Computed values

scattering in proportion to the density of states in r2SCAN with spin-orbit coupling predicts that Sn<sub>4</sub>AlCu<sub>3</sub>Ir<sub>2</sub>Hf<sub>5</sub> (space group P1) (temperature: 300) has a Seebeck coefficient α (no doping, 300 K, 1/τ ∝ DOS) of -406 μV/K.